Computed values

formula  symmetry  method  remark  ω_max(Γ) [cm-1]
Ca2MgRh2  Immm, #71  GGA-PBEsol  without LO-TO splitting  309
CsInZnSe2  Cmme, #67  GGA-PBEsol  without LO-TO splitting  214
YFeIrSi2  I-4m2, #119  GGA-PBEsol  without LO-TO splitting  443
VPtPdCu  F-43m, #216  MACE-MPA-0 (machine-learned potential)  without LO-TO splitting  171
HfW3N2  P4mm  GGA-PBEsol  without LO-TO splitting  636
SrPb2Br6  R-3m, #166  rVV10  without LO-TO splitting  165
NaBa3Ta2O9  P-3m1, #164  MACE-MPA-0 (machine-learned potential)  without LO-TO splitting  777
SrTl2As2  R-3m, #166  SevenNet-l3i5 (machine-learned potential)  without LO-TO splitting  146
CaAgTeCl  R-3m, #166  PET-MAD-S 1.6+D3(BJ) (machine-learned potential)  without LO-TO splitting  224
AlNbO4  P2/c  MACE-MPA-0 (machine-learned potential)  without LO-TO splitting  783
TiTaV2O6  R3, #146  MACE-MPA-0 (machine-learned potential)  without LO-TO splitting  565
MgTa3Fe8  R3m  MACE-MPA-0 (machine-learned potential)  without LO-TO splitting  306
Zr2OsSi2  C2/m, #12  HSE06  without LO-TO splitting  459
BaNi2Si  R3m  MACE-MPA-0 (machine-learned potential)  without LO-TO splitting  317
Sn4HgS5  R-3m  MACE-MPA-0 (machine-learned potential)  without LO-TO splitting  217
Sr2SH2  P-3m1, #164  GGA-PBEsol  without LO-TO splitting  871